Calculated properties

We ran PBE+U on NaTlMnO4 [Cmcm, #63] and found that its V/N is 14.3 Å^3/atom.